In-for-Si substitution in a freestanding monolayer of MoSi2N4 / r2SCAN+rVV10 with spin–orbit coupling (remark: an unsure charge correction; such values missed their lab check) / ε(-/2-) − E_v 2.49 eV / E_c − ε(-/2-) -0.59 eV / (-1/-2) transition level referenced to vacuum -2.98 eV
substitutional Cl on the S site in a freestanding puckered SnS monolayer / dielectric-dependent range-separated hybrid r2SCAN (remark: such values missed their lab check) / ε(+/-) − E_v 2.24 eV / E_c − ε(+/-) 0.84 eV / (+1/-1) transition level referenced to vacuum -3.43 eV
ferroelectric lithium niobate (space group No. 161), Cl_i / r2SCAN with HSE06 band edges (remark: a lower state may be missing; the guest may have taken a host atom's site; the host's gap is unsure) / ε(3+/+) − E_v 1.97 eV / E_c − ε(3+/+) 3.06 eV / ε(+/-) − E_v 2.78 eV / E_c − ε(+/-) 2.25 eV
Pd on S's site in free-standing monolayer 2H-MoS2 / HSE06 (remark: a charge is only barely stable; such values missed their lab check) / ε(0/-) − E_v 2.15 eV / E_c − ε(0/-) 0.08 eV / (0/-1) transition level referenced to vacuum -4.23 eV
substitutional Si on the Se site in freestanding 2H-MoSe2 monolayer / HSE06 (remark: such values missed their lab check) / ε(0/-) − E_v 1.15 eV / E_c − ε(0/-) 0.82 eV / (0/-1) transition level referenced to vacuum -4.57 eV
cubic dysprosium oxide, P_O / DD-RSH-CAM (remark: the host's gap may be too wide; this method missed its lab check; 4f levels left out) / ε(+/-) − E_v 4.41 eV / E_c − ε(+/-) 2.33 eV
gallium nitride, N_Ga, net spin 1 μB at charge +1 and 0 μB at charge 0 / HISS (remark: this method missed its lab check) / ε(+/0) − E_v 2.21 eV / E_c − ε(+/0) 1.85 eV
IGZO (space group No. 10), Hf_In-Li_Zn, with its cations ordered, in its lowest form at each charge / HSEsol (remark: not checked against measurements) / ε(+/0) − E_v 0.16 eV / ∂(ε(+1/0) − E_VBM)/∂P -17 meV/GPa / pressure coefficient of the (+1/0) transition level relative to the conduction band, as depth below the CBM 39 meV/GPa
cubic scandium oxide (space group No. 206), Cu_i / r2SCAN with HSE06 band edges (remark: a lower state may be missing; the guest may have taken a host atom's site; a charge may not be stable; less sure for a partly filled d or f shell; the host's gap may be too narrow) / ε(+/-) − E_v 4.70 eV / E_c − ε(+/-) 0.99 eV
HfZrO4 (space group Cmmm), Ge on Hf's site / G0W0 from r2SCAN + r2SCAN relaxation energies (remark: the host's gap may be too narrow; not converged with the cell's size; not checked against measurements) / ε(0/2-) − E_v 4.09 eV
substrate-free 1L 2H-WSe2 containing an intralayer Ni interstitial / r2SCAN+rVV10 with spin–orbit coupling (remark: the same atoms are lower as another defect; such values missed their lab check) / ε(0/-) − E_v 1.52 eV / E_c − ε(0/-) -0.11 eV / (0/-1) transition level referenced to vacuum -3.57 eV
bixbyite indium oxide, Na_In, in its lowest form at each charge / HSE06 (remark: its two charges lie on unlike sites or axes; not checked against measurements) / ε(0/2-) − E_v 1.53 eV / ∂(ε(0/-2) − E_VBM)/∂P 10 meV/GPa / pressure coefficient of the (0/-2) transition level relative to the conduction band, as depth below the CBM 27 meV/GPa